NaCrTe2 in P-3m1 by r²SCAN+rVV10 => heat of formation -0.75 eV/atom
KRhP$_{2}$O$_{8}$ in C2/m, no. 12 by r²SCAN linear response => linear-response magnon bandwidth W 44 meV, linear-response Curie–Weiss temperature Θ$_{CW}$ -122 K, magnon velocity from linear response 33.6 km/s
Nb$_{2}$CuTe$_{4}$ in P$\bar{3}$m1, no. 164 by r²SCAN+D4 => net spin moment 0.00 μ_B/atom
CuK$_{2}$As in Cmcm, no. 63 by DFT-PBE => heat of formation -0.36 eV/atom
ReMn$_{2}$O$_{6}$ in P$\bar{3}$1m, no. 162 by DFT-r2SCAN => net spin moment 0.00 μ_B/atom
EuSO$_{4}$ in Cmcm, no. 63 by r²SCAN+U, with Eu²⁺ and U = 5 eV => band gap calculated using r²SCAN+U with explicit 4f electrons 3.67 eV
Mg$_{2}$EuSi$_{2}$ in P4/mmm, no. 123 by DFT-r2SCAN => theoretical density 3.96 g/cc, decomposition energy (negative if stable) 10 meV atom⁻¹, cohesive energy (E$_{coh}$) 3.39 eV/atom, N(E$_{F}$) 0.46 per eV per atom
SnMn$_{2}$Se$_{3}$S in Amm2, no. 38 by DFT-r2SCAN => net spin moment 0.00 μ_B/atom
Ta$_{3}$SBr$_{7}$ in Cm, no. 8 by DD-r²SCANH with spin-orbit coupling => computed E$_{gap}$ 1.98 eV
RbFeReO5 in C2/m by r²SCAN+U => atomic volume 14.1 A^3/atom
Co$_{2}$O$_{3}$ in R$\bar{3}$c, no. 167, element: Co by r²SCAN+U+V (U and V by linear response) => highest r2SCAN+U+V on-site magnetic moment 0.00 μB
SnCoLi$_{2}$O$_{4}$ in P2/c, no. 13 by r²SCAN+U => largest atomic magnetic moment 2.61 μB, μ_0M_s 0.00 T, energetic preference for ferromagnetism over the lowest-lying alternative ordering -1 meV per magnetic atom
Cu$_{2}$LiNaS$_{2}$ in Pmc2$_{1}$, no. 26 by DFT-HSE06 => computed direct band gap 2.36 eV
MnSr$_{4}$O$_{5}$ in I4/m, no. 87 by r²SCAN+U => atomic volume 15.9 A^3/atom
Al$_{2}$AgTe$_{3}$I in Cm, no. 8 by r²SCAN+rVV10 => net spin moment 0.00 μ_B/atom
ZrCu$_{3}$CsS$_{4}$ in C222$_{1}$, no. 20 by DFT-HSE06 => computed direct band gap 2.89 eV